Relaxed structures from a DFT study of Pd at the Σ13 (510)[001] symmetric tilt grain boundary in fcc Cu

They can include metastable forms and reference structures, such as a clean host or a free molecule. Learned potentials proposed many of the starting structures, and made any amorphous part.

A periodic cell (Cu203Pd), relaxed in r2SCAN with the first 36 atoms held:
204
Lattice="10.727 0 0 0 9.1162 0 0 0 24.288" pbc="T T T"
Cu 2.682 0.606 0
Cu 6.257 0.606 0
Cu 9.833 0.606 0
Cu 0.894 4.289 0
Cu 4.47 4.289 0
Cu 8.045 4.289 0
Cu 2.682 6.128 0
Cu 6.257 6.128 0
Cu 9.833 6.128 0
Cu 0.894 7.963 0
Cu 4.47 7.963 0
Cu 8.045 7.963 0
Cu 2.682 2.718 1.156
Cu 6.257 2.718 1.156
Cu 9.833 2.718 1.156
Cu 0.894 0.916 1.518
Cu 4.47 0.916 1.518
Cu 8.045 0.916 1.518
Cu 2.682 8.123 1.769
Cu 6.257 8.123 1.769
Cu 9.833 8.123 1.769
Cu 0.894 6.397 1.901
Cu 4.47 6.397 1.901
Cu 8.045 6.397 1.901
Cu 0.894 6.397 22.387
Cu 4.47 6.397 22.387
Cu 8.045 6.397 22.387
Cu 2.682 8.123 22.519
Cu 6.257 8.123 22.519
Cu 9.833 8.123 22.519
Cu 0.894 0.916 22.77
Cu 4.47 0.916 22.77
Cu 8.045 0.916 22.77
Cu 2.682 2.718 23.132
Cu 6.257 2.718 23.132
Cu 9.833 2.718 23.132
Cu 2.682 4.81 2.245
Cu 6.257 4.81 2.242
Cu 9.834 4.81 2.243
Cu 0.896 3.078 2.745
Cu 4.47 3.078 2.745
Cu 8.046 3.079 2.743
Cu 2.683 1.213 3.154
Cu 6.257 1.213 3.153
Cu 9.836 1.213 3.152
Cu 0.897 8.515 3.485
Cu 4.47 8.515 3.485
Cu 8.047 8.515 3.484
Cu 2.683 6.788 3.806
Cu 6.258 6.787 3.805
Cu 9.835 6.787 3.805
Cu 0.896 5.116 4.107
Cu 4.472 5.115 4.107
Cu 8.047 5.116 4.107
Cu 6.26 3.38 4.444
Cu 9.836 3.38 4.444
Cu 2.684 3.379 4.45
Cu 0.898 1.585 4.828
Cu 4.471 1.585 4.828
Cu 8.049 1.585 4.822
Cu 2.685 8.914 5.214
Cu 6.259 8.915 5.208
Cu 9.839 8.915 5.208
Cu 0.899 7.159 5.587
Cu 4.473 7.159 5.586
Cu 8.05 7.161 5.583
Cu 2.686 5.424 5.914
Cu 6.262 5.421 5.914
Cu 9.837 5.421 5.914
Cu 0.894 3.691 6.216
Cu 4.479 3.691 6.215
Cu 8.05 3.689 6.213
Cu 6.264 1.951 6.549
Cu 2.686 1.953 6.557
Cu 9.837 1.951 6.55
Cu 0.902 0.195 6.932
Cu 4.472 0.194 6.932
Cu 8.051 0.197 6.924
Cu 2.687 7.521 7.321
Cu 6.262 7.53 7.307
Cu 9.84 7.53 7.307
Cu 0.894 5.735 7.686
Cu 4.482 5.735 7.685
Cu 8.052 5.739 7.677
Cu 2.688 4.013 7.996
Cu 6.283 3.998 8.022
Cu 9.821 3.998 8.022
Cu 0.888 2.324 8.33
Cu 4.491 2.323 8.33
Cu 8.053 2.316 8.336
Cu 2.689 0.59 8.662
Cu 6.267 0.587 8.652
Cu 9.838 0.588 8.653
Cu 0.903 7.888 8.993
Cu 4.475 7.886 8.993
Cu 8.053 7.902 8.987
Cu 2.688 6.01 9.409
Cu 6.283 6.057 9.383
Cu 9.82 6.057 9.385
Cu 0.807 4.345 9.864
Cu 4.572 4.346 9.862
Cu 8.053 4.303 9.902
Cu 6.276 2.694 10.241
Cu 9.831 2.693 10.241
Pd 2.691 2.783 10.283
Cu 0.882 0.954 10.379
Cu 4.5 0.954 10.379
Cu 8.053 0.975 10.379
Cu 2.69 8.182 10.638
Cu 6.268 8.196 10.635
Cu 9.839 8.197 10.634
Cu 0.898 6.392 10.999
Cu 4.481 6.391 11
Cu 8.05 6.397 10.996
Cu 8.053 2.974 12.15
Cu 9.817 4.828 12.136
Cu 2.691 1.115 12.184
Cu 6.271 1.141 12.157
Cu 9.837 1.142 12.157
Cu 0.862 2.987 12.178
Cu 4.521 2.986 12.177
Cu 6.287 4.829 12.151
Cu 0.899 8.495 12.163
Cu 4.482 8.495 12.163
Cu 8.055 8.502 12.158
Cu 2.69 4.823 12.254
Cu 0.886 6.388 13.314
Cu 4.494 6.389 13.314
Cu 8.056 6.395 13.31
Cu 2.691 8.18 13.677
Cu 6.271 8.194 13.68
Cu 9.839 8.194 13.68
Cu 0.898 0.984 13.929
Cu 4.484 0.984 13.929
Cu 8.055 0.983 13.929
Cu 2.692 2.716 14.052
Cu 6.275 2.711 14.06
Cu 9.835 2.71 14.061
Cu 0.898 4.298 14.408
Cu 4.487 4.299 14.405
Cu 8.056 4.303 14.399
Cu 2.69 6.02 14.891
Cu 6.273 6.03 14.907
Cu 9.837 6.032 14.909
Cu 0.901 7.895 15.31
Cu 4.48 7.895 15.309
Cu 8.054 7.895 15.314
Cu 2.69 0.596 15.636
Cu 6.266 0.595 15.645
Cu 9.84 0.595 15.646
Cu 0.901 2.323 15.964
Cu 4.478 2.323 15.963
Cu 8.053 2.325 15.964
Cu 2.69 3.99 16.266
Cu 6.266 3.991 16.269
Cu 9.84 3.991 16.269
Cu 0.902 5.728 16.602
Cu 4.476 5.728 16.601
Cu 8.052 5.727 16.608
Cu 2.689 7.522 16.972
Cu 6.264 7.524 16.98
Cu 9.841 7.524 16.981
Cu 0.901 0.197 17.365
Cu 4.474 0.197 17.365
Cu 8.051 0.198 17.369
Cu 2.687 1.949 17.744
Cu 6.262 1.95 17.746
Cu 9.839 1.95 17.747
Cu 0.9 3.689 18.076
Cu 4.473 3.689 18.076
Cu 8.05 3.688 18.079
Cu 2.687 5.419 18.369
Cu 6.261 5.418 18.372
Cu 9.839 5.418 18.372
Cu 0.9 7.157 18.701
Cu 4.472 7.157 18.701
Cu 8.05 7.158 18.703
Cu 2.685 8.91 19.08
Cu 6.26 8.911 19.082
Cu 9.838 8.911 19.082
Cu 0.897 1.584 19.47
Cu 4.471 1.584 19.469
Cu 8.048 1.584 19.47
Cu 2.684 3.379 19.844
Cu 6.259 3.38 19.845
Cu 9.836 3.38 19.845
Cu 0.896 5.116 20.18
Cu 4.471 5.116 20.18
Cu 8.047 5.116 20.181
Cu 2.684 6.784 20.483
Cu 6.259 6.784 20.483
Cu 9.836 6.785 20.483
Cu 0.896 8.512 20.805
Cu 4.471 8.512 20.805
Cu 8.047 8.513 20.805
Cu 2.683 1.211 21.137
Cu 6.258 1.212 21.137
Cu 9.834 1.212 21.137
Cu 0.895 3.079 21.545
Cu 4.47 3.079 21.545
Cu 8.046 3.079 21.544
Cu 2.681 4.81 22.047
Cu 6.256 4.81 22.048
Cu 9.832 4.81 22.047

A periodic cell (Cu203Pd), relaxed in r2SCAN with the first 36 atoms held:
204
Lattice="10.727 0 0 0 9.1162 0 0 0 24.288" pbc="T T T"
Cu 2.682 0.606 0
Cu 6.257 0.606 0
Cu 9.833 0.606 0
Cu 0.894 4.289 0
Cu 4.47 4.289 0
Cu 8.045 4.289 0
Cu 2.682 6.128 0
Cu 6.257 6.128 0
Cu 9.833 6.128 0
Cu 0.894 7.963 0
Cu 4.47 7.963 0
Cu 8.045 7.963 0
Cu 2.682 2.718 1.156
Cu 6.257 2.718 1.156
Cu 9.833 2.718 1.156
Cu 0.894 0.916 1.518
Cu 4.47 0.916 1.518
Cu 8.045 0.916 1.518
Cu 2.682 8.123 1.769
Cu 6.257 8.123 1.769
Cu 9.833 8.123 1.769
Cu 0.894 6.397 1.901
Cu 4.47 6.397 1.901
Cu 8.045 6.397 1.901
Cu 0.894 6.397 22.387
Cu 4.47 6.397 22.387
Cu 8.045 6.397 22.387
Cu 2.682 8.123 22.519
Cu 6.257 8.123 22.519
Cu 9.833 8.123 22.519
Cu 0.894 0.916 22.77
Cu 4.47 0.916 22.77
Cu 8.045 0.916 22.77
Cu 2.682 2.718 23.132
Cu 6.257 2.718 23.132
Cu 9.833 2.718 23.132
Cu 2.683 4.811 2.244
Cu 6.258 4.81 2.242
Cu 9.834 4.81 2.242
Cu 0.895 3.079 2.742
Cu 4.471 3.079 2.742
Cu 8.046 3.08 2.742
Cu 6.259 1.212 3.15
Cu 9.834 1.212 3.15
Cu 2.683 1.211 3.155
Cu 0.897 8.513 3.488
Cu 4.47 8.513 3.488
Cu 8.047 8.511 3.481
Cu 2.683 6.785 3.811
Cu 6.258 6.784 3.805
Cu 9.836 6.784 3.805
Cu 0.896 5.114 4.108
Cu 4.472 5.114 4.107
Cu 8.047 5.116 4.107
Cu 2.684 3.381 4.442
Cu 6.261 3.38 4.444
Cu 9.835 3.38 4.444
Cu 0.892 1.585 4.82
Cu 4.477 1.585 4.82
Cu 8.049 1.585 4.82
Cu 2.685 8.912 5.22
Cu 6.268 8.91 5.204
Cu 9.83 8.909 5.205
Cu 0.899 7.15 5.589
Cu 4.473 7.15 5.589
Cu 8.049 7.157 5.585
Cu 2.686 5.407 5.925
Cu 6.261 5.42 5.917
Cu 9.838 5.42 5.917
Cu 0.891 3.692 6.217
Cu 4.481 3.691 6.218
Cu 8.05 3.692 6.215
Cu 2.687 1.972 6.524
Cu 6.273 1.953 6.548
Cu 9.828 1.952 6.548
Cu 0.871 0.187 6.909
Cu 4.503 0.188 6.909
Cu 8.05 0.193 6.931
Cu 2.688 7.495 7.314
Cu 6.264 7.521 7.313
Cu 9.838 7.521 7.313
Cu 0.9 5.718 7.7
Cu 4.475 5.717 7.7
Cu 8.051 5.74 7.684
Cu 2.688 3.979 8.043
Cu 6.284 4.005 8.029
Cu 9.819 4.006 8.029
Cu 8.053 2.32 8.34
Cu 0.853 2.352 8.337
Cu 4.524 2.353 8.337
Pd 2.689 0.609 8.687
Cu 6.264 0.592 8.66
Cu 9.84 0.59 8.66
Cu 0.887 7.87 9.008
Cu 4.491 7.87 9.008
Cu 8.052 7.899 8.991
Cu 2.688 6.012 9.421
Cu 6.274 6.042 9.396
Cu 9.829 6.042 9.395
Cu 0.881 4.303 9.903
Cu 4.497 4.303 9.903
Cu 8.052 4.318 9.898
Cu 6.289 2.726 10.256
Cu 9.816 2.726 10.256
Cu 2.689 2.755 10.289
Cu 0.86 1.02 10.42
Cu 4.52 1.02 10.419
Cu 8.053 0.983 10.383
Cu 6.276 8.202 10.636
Cu 9.831 8.201 10.637
Cu 2.69 8.132 10.694
Cu 0.873 6.382 11.005
Cu 4.504 6.382 11.005
Cu 8.052 6.398 11.004
Cu 2.691 1.146 12.147
Cu 2.689 4.825 12.122
Cu 6.282 1.156 12.167
Cu 9.825 1.156 12.168
Cu 0.893 2.994 12.163
Cu 4.488 2.994 12.162
Cu 8.053 2.992 12.16
Cu 6.273 4.826 12.18
Cu 9.832 4.826 12.179
Cu 0.886 8.508 12.157
Cu 4.494 8.508 12.157
Cu 8.053 8.508 12.166
Cu 0.91 6.399 13.313
Cu 4.472 6.399 13.313
Cu 8.055 6.399 13.316
Cu 2.691 8.201 13.662
Cu 6.268 8.198 13.682
Cu 9.841 8.198 13.682
Cu 0.903 0.995 13.92
Cu 4.479 0.995 13.92
Cu 8.054 0.992 13.936
Cu 2.691 2.72 14.047
Cu 6.267 2.72 14.064
Cu 9.842 2.72 14.064
Cu 0.906 4.307 14.401
Cu 4.478 4.307 14.4
Cu 8.056 4.307 14.402
Cu 2.691 6.039 14.906
Cu 6.263 6.034 14.901
Cu 9.845 6.034 14.901
Cu 0.906 7.904 15.308
Cu 4.473 7.904 15.308
Cu 8.053 7.901 15.313
Cu 2.689 0.601 15.636
Cu 6.261 0.602 15.643
Cu 9.844 0.602 15.643
Cu 0.903 2.329 15.961
Cu 4.475 2.329 15.96
Cu 8.052 2.33 15.968
Cu 2.689 3.996 16.263
Cu 6.264 3.998 16.268
Cu 9.842 3.998 16.268
Cu 0.901 5.735 16.603
Cu 4.476 5.735 16.603
Cu 8.052 5.733 16.602
Cu 2.688 7.529 16.979
Cu 6.262 7.528 16.977
Cu 9.842 7.528 16.976
Cu 0.901 0.203 17.365
Cu 4.473 0.203 17.366
Cu 8.051 0.202 17.365
Cu 2.687 1.954 17.744
Cu 6.261 1.955 17.746
Cu 9.839 1.955 17.746
Cu 0.899 3.693 18.075
Cu 4.473 3.693 18.075
Cu 8.05 3.694 18.078
Cu 2.687 5.422 18.369
Cu 6.262 5.423 18.37
Cu 9.838 5.423 18.37
Cu 0.898 7.162 18.701
Cu 4.473 7.162 18.701
Cu 8.049 7.161 18.7
Cu 2.685 8.914 19.082
Cu 6.261 8.914 19.08
Cu 9.837 8.914 19.08
Cu 0.896 1.588 19.469
Cu 4.471 1.588 19.469
Cu 8.048 1.588 19.469
Cu 2.684 3.382 19.843
Cu 6.259 3.383 19.844
Cu 9.836 3.383 19.844
Cu 0.896 5.119 20.18
Cu 4.471 5.119 20.18
Cu 8.047 5.119 20.18
Cu 2.684 6.786 20.483
Cu 6.259 6.787 20.483
Cu 9.835 6.787 20.482
Cu 0.895 8.515 20.805
Cu 4.472 8.515 20.804
Cu 8.047 8.515 20.804
Cu 2.683 1.213 21.137
Cu 6.258 1.214 21.137
Cu 9.834 1.214 21.137
Cu 0.895 3.081 21.544
Cu 4.47 3.081 21.544
Cu 8.046 3.081 21.544
Cu 2.681 4.81 22.047
Cu 6.256 4.81 22.047
Cu 9.832 4.81 22.047

A periodic cell (Cu203Pd), relaxed in r2SCAN with the first 36 atoms held:
204
Lattice="10.727 0 0 0 9.1162 0 0 0 24.288" pbc="T T T"
Cu 2.682 0.606 0
Cu 6.257 0.606 0
Cu 9.833 0.606 0
Cu 0.894 4.289 0
Cu 4.47 4.289 0
Cu 8.045 4.289 0
Cu 2.682 6.128 0
Cu 6.257 6.128 0
Cu 9.833 6.128 0
Cu 0.894 7.963 0
Cu 4.47 7.963 0
Cu 8.045 7.963 0
Cu 2.682 2.718 1.156
Cu 6.257 2.718 1.156
Cu 9.833 2.718 1.156
Cu 0.894 0.916 1.518
Cu 4.47 0.916 1.518
Cu 8.045 0.916 1.518
Cu 2.682 8.123 1.769
Cu 6.257 8.123 1.769
Cu 9.833 8.123 1.769
Cu 0.894 6.397 1.901
Cu 4.47 6.397 1.901
Cu 8.045 6.397 1.901
Cu 0.894 6.397 22.387
Cu 4.47 6.397 22.387
Cu 8.045 6.397 22.387
Cu 2.682 8.123 22.519
Cu 6.257 8.123 22.519
Cu 9.833 8.123 22.519
Cu 0.894 0.916 22.77
Cu 4.47 0.916 22.77
Cu 8.045 0.916 22.77
Cu 2.682 2.718 23.132
Cu 6.257 2.718 23.132
Cu 9.833 2.718 23.132
Cu 2.682 4.811 2.24
Cu 6.258 4.811 2.24
Cu 9.834 4.811 2.24
Cu 0.895 3.079 2.742
Cu 4.47 3.081 2.74
Cu 8.047 3.081 2.74
Cu 6.259 1.213 3.148
Cu 2.682 1.212 3.15
Cu 9.835 1.212 3.15
Cu 0.895 8.513 3.485
Cu 4.47 8.513 3.483
Cu 8.048 8.513 3.483
Cu 2.681 6.785 3.805
Cu 6.259 6.785 3.805
Cu 9.837 6.785 3.804
Cu 0.896 5.116 4.104
Cu 4.471 5.116 4.105
Cu 8.049 5.116 4.105
Cu 2.684 3.382 4.439
Cu 6.26 3.381 4.438
Cu 9.836 3.381 4.44
Cu 0.897 1.584 4.822
Cu 4.472 1.586 4.815
Cu 8.048 1.586 4.816
Cu 2.683 8.911 5.207
Cu 6.261 8.913 5.2
Cu 9.839 8.911 5.208
Cu 0.898 7.154 5.59
Cu 4.468 7.156 5.583
Cu 8.055 7.156 5.583
Cu 2.684 5.419 5.917
Cu 6.262 5.416 5.911
Cu 9.838 5.419 5.917
Cu 0.898 3.696 6.207
Cu 4.475 3.69 6.209
Cu 8.049 3.69 6.209
Cu 2.689 1.953 6.535
Cu 6.262 1.954 6.539
Cu 9.835 1.954 6.536
Cu 0.899 0.189 6.926
Cu 4.476 0.198 6.914
Cu 8.05 0.199 6.915
Cu 2.686 7.524 7.318
Cu 6.264 7.521 7.285
Cu 9.84 7.523 7.319
Cu 0.9 5.728 7.694
Cu 4.477 5.726 7.681
Cu 8.05 5.726 7.682
Cu 2.696 3.99 8.019
Cu 6.264 3.995 8.022
Cu 9.833 3.991 8.019
Cu 0.901 2.324 8.297
Cu 4.483 2.325 8.325
Cu 8.047 2.325 8.325
Cu 2.695 0.606 8.635
Cu 6.265 0.595 8.64
Cu 9.835 0.605 8.636
Cu 0.901 7.895 9.003
Cu 4.506 7.893 8.96
Cu 8.024 7.892 8.961
Cu 2.698 6.021 9.39
Cu 6.264 6.039 9.38
Cu 9.831 6.021 9.393
Cu 0.902 4.263 9.861
Cu 4.492 4.306 9.892
Cu 8.04 4.307 9.893
Cu 2.712 2.721 10.236
Cu 6.266 2.709 10.233
Cu 9.82 2.72 10.236
Cu 0.903 1.039 10.337
Cu 4.489 0.986 10.365
Cu 8.043 0.985 10.365
Cu 2.746 8.2 10.558
Cu 6.266 8.2 10.631
Cu 9.786 8.199 10.56
Cu 0.903 6.312 10.97
Cu 4.488 6.396 10.986
Cu 8.04 6.398 10.985
Cu 6.266 1.143 12.147
Cu 2.717 1.175 12.148
Cu 9.816 1.173 12.148
Cu 0.902 2.993 12.147
Cu 4.501 2.978 12.146
Cu 8.033 2.977 12.145
Cu 2.723 4.801 12.13
Cu 6.267 4.823 12.139
Cu 9.806 4.802 12.115
Cu 4.469 8.508 12.147
Cu 8.063 8.508 12.148
Pd 0.904 8.472 12.152
Cu 0.901 6.301 13.314
Cu 4.49 6.395 13.303
Cu 8.047 6.394 13.302
Cu 2.749 8.197 13.737
Cu 6.267 8.198 13.663
Cu 9.785 8.197 13.737
Cu 4.49 0.985 13.929
Cu 8.043 0.986 13.929
Cu 0.903 1.042 13.958
Cu 2.714 2.723 14.053
Cu 6.267 2.711 14.056
Cu 9.82 2.724 14.053
Cu 0.905 4.26 14.435
Cu 4.494 4.308 14.398
Cu 8.041 4.307 14.398
Cu 2.699 6.019 14.899
Cu 6.267 6.038 14.909
Cu 9.834 6.019 14.901
Cu 0.903 7.895 15.285
Cu 4.509 7.891 15.332
Cu 8.023 7.891 15.331
Cu 2.696 0.607 15.655
Cu 6.265 0.595 15.651
Cu 9.835 0.606 15.655
Cu 0.902 2.324 15.996
Cu 4.483 2.326 15.966
Cu 8.047 2.327 15.966
Cu 2.698 3.989 16.273
Cu 6.265 3.994 16.269
Cu 9.834 3.989 16.273
Cu 0.902 5.728 16.597
Cu 4.478 5.726 16.609
Cu 8.051 5.725 16.61
Cu 2.688 7.524 16.969
Cu 6.265 7.52 17.004
Cu 9.842 7.524 16.969
Cu 0.9 0.189 17.364
Cu 4.477 0.199 17.375
Cu 8.05 0.199 17.376
Cu 2.69 1.952 17.756
Cu 6.263 1.952 17.752
Cu 9.835 1.952 17.756
Cu 0.899 3.695 18.085
Cu 4.476 3.689 18.083
Cu 8.049 3.689 18.083
Cu 2.686 5.42 18.371
Cu 6.263 5.416 18.377
Cu 9.839 5.42 18.371
Cu 0.898 7.155 18.7
Cu 4.468 7.157 18.706
Cu 8.056 7.157 18.706
Cu 2.683 8.909 19.082
Cu 6.261 8.912 19.09
Cu 9.839 8.909 19.082
Cu 0.896 1.584 19.469
Cu 4.472 1.585 19.475
Cu 8.047 1.585 19.476
Cu 2.684 3.382 19.849
Cu 9.836 3.381 19.849
Cu 6.26 3.38 19.851
Cu 0.896 5.117 20.184
Cu 4.471 5.117 20.183
Cu 8.048 5.117 20.184
Cu 2.682 6.783 20.485
Cu 6.26 6.784 20.484
Cu 9.837 6.784 20.485
Cu 0.896 8.512 20.805
Cu 4.47 8.512 20.806
Cu 8.049 8.512 20.807
Cu 2.682 1.211 21.138
Cu 6.259 1.212 21.14
Cu 9.835 1.212 21.139
Cu 0.894 3.079 21.545
Cu 4.47 3.081 21.547
Cu 8.046 3.081 21.548
Cu 2.681 4.81 22.05
Cu 9.832 4.81 22.05
Cu 6.257 4.81 22.05

A slab (Cu203Pd), relaxed in r2SCAN with the first 36 atoms held:
204
Lattice="10.727 0 0 0 9.1162 0 0 0 36.42" pbc="T T F"
Cu 0.897 6.409 17.013
Cu 4.473 6.409 17.013
Cu 8.048 6.409 17.013
Cu 2.685 8.138 17.146
Cu 6.261 8.138 17.146
Cu 9.836 8.138 17.146
Cu 0.897 0.931 17.391
Cu 4.473 0.931 17.391
Cu 8.048 0.931 17.391
Cu 2.685 2.721 17.74
Cu 6.261 2.721 17.74
Cu 9.836 2.721 17.74
Cu 2.685 0.624 18.911
Cu 6.261 0.624 18.911
Cu 9.836 0.624 18.911
Cu 0.897 4.307 18.859
Cu 4.473 4.307 18.859
Cu 8.048 4.307 18.859
Cu 2.685 6.146 18.915
Cu 6.261 6.146 18.915
Cu 9.836 6.146 18.915
Cu 0.897 7.982 18.912
Cu 4.473 7.982 18.912
Cu 8.048 7.982 18.912
Cu 2.685 2.747 20.052
Cu 6.261 2.747 20.052
Cu 9.836 2.747 20.052
Cu 0.897 0.942 20.418
Cu 4.473 0.942 20.418
Cu 8.048 0.942 20.418
Cu 2.685 8.139 20.676
Cu 6.261 8.139 20.676
Cu 9.836 8.139 20.676
Cu 0.897 6.412 20.809
Cu 4.473 6.412 20.809
Cu 8.048 6.412 20.809
Cu 4.481 8.674 6.481
Cu 8.05 8.674 6.481
Cu 0.903 8.761 6.453
Cu 6.266 1.243 6.797
Cu 2.71 1.286 6.791
Cu 9.821 1.285 6.792
Cu 0.902 2.99 7.106
Cu 4.513 2.979 7.114
Cu 8.019 2.979 7.113
Cu 2.742 4.677 7.408
Cu 6.266 4.741 7.435
Cu 9.791 4.677 7.407
Pd 0.904 6.456 7.563
Cu 4.468 6.483 7.713
Cu 8.063 6.483 7.713
Cu 6.265 8.197 8.063
Cu 9.827 8.249 8.069
Cu 2.704 8.25 8.069
Cu 0.902 0.915 8.487
Cu 4.487 0.899 8.493
Cu 8.045 0.899 8.493
Cu 2.7 2.658 8.83
Cu 6.267 2.661 8.837
Cu 9.832 2.658 8.83
Cu 0.903 4.39 9.142
Cu 4.486 4.414 9.145
Cu 8.048 4.415 9.145
Cu 2.69 6.146 9.46
Cu 9.845 6.147 9.46
Cu 6.267 6.155 9.476
Cu 0.904 7.896 9.822
Cu 4.477 7.896 9.842
Cu 8.056 7.895 9.841
Cu 2.692 0.542 10.222
Cu 6.267 0.535 10.223
Cu 9.842 0.542 10.222
Cu 0.903 2.303 10.581
Cu 4.481 2.304 10.584
Cu 8.053 2.305 10.584
Cu 2.692 4.05 10.917
Cu 9.843 4.05 10.917
Cu 6.268 4.052 10.923
Cu 0.904 5.784 11.235
Cu 4.475 5.788 11.239
Cu 8.06 5.787 11.239
Cu 2.686 7.532 11.577
Cu 6.267 7.534 11.585
Cu 9.847 7.531 11.577
Cu 0.902 0.179 11.951
Cu 4.476 0.182 11.959
Cu 8.055 0.183 11.96
Cu 2.69 1.948 12.338
Cu 6.265 1.947 12.338
Cu 9.841 1.949 12.338
Cu 0.902 3.703 12.685
Cu 4.476 3.704 12.689
Cu 8.053 3.704 12.689
Cu 2.687 5.444 13.008
Cu 6.265 5.446 13.008
Cu 9.842 5.444 13.008
Cu 0.9 7.176 13.333
Cu 4.474 7.178 13.334
Cu 8.055 7.178 13.334
Cu 2.686 8.92 13.687
Cu 6.263 8.921 13.688
Cu 9.841 8.92 13.686
Cu 0.9 1.589 14.063
Cu 4.475 1.591 14.067
Cu 8.052 1.591 14.067
Cu 2.687 3.385 14.45
Cu 6.263 3.385 14.45
Cu 9.84 3.385 14.45
Cu 0.899 5.126 14.802
Cu 4.474 5.128 14.8
Cu 8.052 5.128 14.8
Cu 2.686 6.802 15.113
Cu 6.262 6.803 15.112
Cu 9.839 6.802 15.113
Cu 0.898 8.531 15.426
Cu 4.473 8.531 15.427
Cu 8.05 8.531 15.426
Cu 2.685 1.219 15.745
Cu 6.262 1.22 15.745
Cu 9.838 1.219 15.745
Cu 0.898 3.084 16.151
Cu 4.473 3.086 16.152
Cu 8.05 3.086 16.152
Cu 2.684 4.819 16.668
Cu 6.26 4.819 16.666
Cu 9.836 4.819 16.668
Cu 2.685 4.826 21.163
Cu 6.26 4.825 21.164
Cu 9.836 4.826 21.163
Cu 0.898 3.093 21.657
Cu 4.474 3.093 21.658
Cu 8.049 3.093 21.658
Cu 2.685 1.238 22.054
Cu 6.261 1.238 22.055
Cu 9.836 1.238 22.054
Cu 0.898 8.541 22.383
Cu 4.474 8.541 22.383
Cu 8.049 8.541 22.383
Cu 2.685 6.807 22.714
Cu 6.261 6.807 22.714
Cu 9.836 6.807 22.714
Cu 0.897 5.13 23.021
Cu 4.473 5.13 23.021
Cu 8.049 5.13 23.021
Cu 2.686 3.393 23.364
Cu 6.261 3.393 23.365
Cu 9.837 3.393 23.365
Cu 0.898 1.602 23.741
Cu 4.474 1.602 23.741
Cu 8.05 1.602 23.741
Cu 2.687 8.938 24.112
Cu 6.263 8.938 24.113
Cu 9.838 8.938 24.112
Cu 0.899 7.186 24.48
Cu 4.475 7.186 24.48
Cu 8.051 7.186 24.48
Cu 2.688 5.442 24.822
Cu 6.263 5.442 24.822
Cu 9.839 5.442 24.822
Cu 0.9 3.707 25.139
Cu 4.476 3.707 25.139
Cu 8.052 3.707 25.139
Cu 2.688 1.966 25.476
Cu 6.264 1.966 25.476
Cu 9.84 1.967 25.476
Cu 0.9 0.204 25.845
Cu 4.476 0.204 25.845
Cu 8.052 0.204 25.845
Cu 2.689 7.545 26.219
Cu 6.264 7.545 26.219
Cu 9.841 7.545 26.219
Cu 0.9 5.792 26.582
Cu 4.476 5.792 26.582
Cu 8.052 5.792 26.582
Cu 2.688 4.057 26.928
Cu 6.264 4.057 26.928
Cu 9.84 4.057 26.928
Cu 0.901 2.326 27.253
Cu 4.476 2.326 27.253
Cu 8.052 2.326 27.253
Cu 2.688 0.57 27.579
Cu 6.263 0.57 27.579
Cu 9.839 0.57 27.579
Cu 0.9 7.916 27.934
Cu 4.476 7.916 27.934
Cu 8.052 7.916 27.934
Cu 2.687 6.1 28.362
Cu 6.262 6.1 28.362
Cu 9.838 6.1 28.362
Cu 0.9 4.377 28.7
Cu 4.475 4.377 28.699
Cu 8.051 4.377 28.699
Cu 2.688 2.635 28.969
Cu 6.264 2.634 28.968
Cu 9.839 2.635 28.969
Cu 0.9 0.898 29.286
Cu 4.476 0.898 29.286
Cu 8.052 0.898 29.286
Cu 2.688 8.278 29.613
Cu 6.263 8.278 29.612
Cu 9.839 8.278 29.612
Cu 0.899 6.572 29.936
Cu 4.475 6.572 29.936
Cu 8.051 6.572 29.936
